DFT results

Compound	Symmetry	Functional	Shear elastic modulus [GPa]	Modulus of elasticity in tension [GPa]
tetragonal MnTiN	P4/mmm	r²SCAN	117	286